{"formula": "intermetallic TaAuAl2", "sg": "P4/mmm", "xc": "r²SCAN", "DOS at the Fermi level [per eV per atom]": 0.32}
{"formula": "SrB4Se7", "sg": "Pmn21", "xc": "r2SCAN shifted to the HSE06 gap", "real part of the refractive index for E ∥ a at 589 nm": 2.76, "refractive index for 589 nm light polarised parallel to the b-axis": 2.71, "refractive index along the c axis at 589 nm": 2.76}
{"formula": "Mg4SnS6 (magnesium tin sulfide)", "sg": "Cc", "xc": "r²SCAN", "DOS effective mass md* of the conduction band [m_0]": 0.45, "Nc at 300 K [cm⁻³]": 7.6e+18, "CB1–CB2 separation [eV]": 0.75, "mh* [m_0]": 1.4, "valence band DOS mass [m_0]": 2.0, "NV (300 K) [cm⁻³]": 6.9e+19}
{"formula": "Ag3AsSe4", "sg": "P-43m", "xc": "r2SCAN+rVV10", "Vzz(Ag) [×10²¹ V/m²]": 8.43, "EFG asymmetry (Ag)": 0.00, "Vzz(As) [×10²¹ V/m²]": 0.00, "Vzz(Se) [×10²¹ V/m²]": 44.4, "EFG asymmetry (Se)": 0.00}
{"formula": "intermetallic La5Sc4Au4", "sg": "I4/m", "xc": "r²SCAN", "net magnetic moment μ [μB/atom]": 0.00}
{"formula": "Ti2Pd2GaBi", "sg": "I-42d", "xc": "r²SCAN", "bulk modulus B [GPa]": 123}
{"formula": "W3Mo5", "sg": "Cmmm", "xc": "r²SCAN", "C11 [GPa]": 521, "C12 [GPa]": 177, "C13 [GPa]": 174, "C22 [GPa]": 470, "C23 [GPa]": 224, "C33 [GPa]": 471}
{"formula": "intermetallic Sc2AgZn3", "sg": "Fmmm", "xc": "r²SCAN", "average net Bader charge per Sc atom [e]": 1.53, "average net Bader charge per Ag atom [e]": -1.13, "average net Bader charge per Zn atom [e]": -0.65}
{"formula": "intermetallic Y2FeGa6", "sg": "Fm-3m", "xc": "r²SCAN", "remark": "metallic, and in good metals electrons carry most of the heat", "ratio of bulk modulus to shear modulus": 2.64, "longitudinal elastic wave velocity (vl) [km/s]": 4.43, "transverse sound velocity [km/s]": 2.22, "average speed of sound [km/s]": 2.49, "Debye temperature (ΘD) [K]": 283, "minimum lattice thermal conductivity [W m⁻¹ K⁻¹]": 0.72}
{"formula": "Mn4Ni15Sb (manganese nickel antimonide)", "sg": "P4/mmm", "xc": "r²SCAN", "n(Sb 5p) per atom summed over filled states": 3.6, "occupied Sb 5p band center relative to the Fermi level [eV]": -5.46}
{"formula": "ScAuBaTe2Se", "sg": "Cmcm", "xc": "r2SCAN+rVV10", "mean atoms-in-molecules (AIM) basin volume for Ba [Å³]": 26.9, "mean atoms-in-molecules (AIM) basin volume for Au [Å³]": 24.2, "mean atoms-in-molecules (AIM) basin volume for Sc [Å³]": 12.0, "mean atoms-in-molecules (AIM) basin volume for Te [Å³]": 38.2, "mean atoms-in-molecules (AIM) basin volume for Se [Å³]": 29.1}
{"formula": "LaAcTh2As4 (lanthanum actinium thorium arsenide)", "sg": "P2/m", "xc": "r2SCAN+rVV10", "calculated fundamental gap including spin–orbit effects [eV]": 0.00}
{"formula": "LaAu4Al", "sg": "Cmmm", "xc": "r²SCAN", "C44 [GPa]": 29.4, "C55 [GPa]": 41.3, "C66 [GPa]": 32.7}
{"formula": "Li5AsS4Br2", "sg": "Amm2", "xc": "r2SCAN shifted to the HSE06 gap", "real part of the refractive index for E ∥ a at 589 nm": 2.05, "refractive index for 589 nm light polarised parallel to the b-axis": 2.09, "refractive index along the c axis at 589 nm": 2.12}
{"formula": "Ba5AlRh2O11", "sg": "Pnma", "xc": "r²SCAN", "E_f [eV per atom]": -2.40}
{"formula": "Ca3In2Br8 (calcium indium bromide)", "sg": "C2/m", "xc": "r2SCAN+rVV10", "n(In 5s) per atom summed over filled states": 2.0, "DOS-weighted average of E − E_VBM over occupied In 5s states [eV]": -2.05, "n(In 5p) per atom summed over filled states": 0.8, "n(Br 4p) per atom summed over filled states": 5.6, "DOS-weighted average of E − E_VBM over occupied Br 4p states [eV]": -2.22}
{"formula": "C16H15N3", "sg": "P-1", "xc": "r2SCAN+rVV10", "DOS effective mass md* of the conduction band [m_0]": 8.6, "Nc at 300 K [cm⁻³]": 6.3e+20, "CB1–CB2 separation [eV]": 0.20, "mh* [m_0]": 3.3, "valence band DOS mass [m_0]": 3.7, "NV (300 K) [cm⁻³]": 1.8e+20}
{"formula": "intermetallic TiMnRhIr", "sg": "F-43m", "xc": "r²SCAN", "imaginary dielectric function ε2 (interband only) at 3 eV": 26, "imaginary dielectric function ε2 (interband only) at 5 eV": 12}
{"formula": "KTbMo2O8 (potassium terbium molybdenum oxide)", "sg": "Pbcn", "xc": "r²SCAN", "electron band mass [m_0]": 3.60}
{"formula": "BaSr2Sc2O6 (barium strontium scandium oxide)", "sg": "I4/mmm", "xc": "r²SCAN", "splitting of the top two valence bands [eV]": 0.01}
{"formula": "ordered Ta0.5Nb0.5Au", "sg": "Pmma", "xc": "r²SCAN", "n(Ta 5d) per atom summed over filled states": 4.0, "occupied Ta 5d band center relative to the Fermi level [eV]": -2.16, "n(Nb 4d) per atom summed over filled states": 4.3, "occupied Nb 4d band center relative to the Fermi level [eV]": -2.13, "n(Au 5d) per atom summed over filled states": 9.6, "occupied Au 5d band center relative to the Fermi level [eV]": -5.01}
{"formula": "intermetallic HfZrMoPt", "sg": "P4mm", "xc": "r²SCAN", "C11 [GPa]": 269, "C12 [GPa]": 151, "C13 [GPa]": 115, "C33 [GPa]": 287, "C44 [GPa]": 48.7, "C66 [GPa]": 55.2}
{"formula": "intermetallic Y2AgIn2", "sg": "C2/m", "xc": "r²SCAN", "imaginary dielectric function ε2 (interband only) at 0.5 eV": 57, "imaginary dielectric function ε2 (interband only) at 0.75 eV": 45, "imaginary dielectric function ε2 (interband only) at 1 eV": 38, "imaginary dielectric function ε2 (interband only) at 1.25 eV": 26, "imaginary dielectric function ε2 (interband only) at 1.5 eV": 17, "imaginary dielectric function ε2 (interband only) at 2 eV": 10}
{"formula": "Cr2Mn3C2 (chromium manganese carbide)", "sg": "C2/c", "xc": "r²SCAN", "net magnetic moment μ [μB/atom]": 0.43}